Computed values

Q: What does DFT (PBEsol) give for BaCu2GeS3Se (space group P1, no. 1) ((100) in-plane biaxial strain of -1%)?
A: The computed smallest direct gap is 0.756 eV.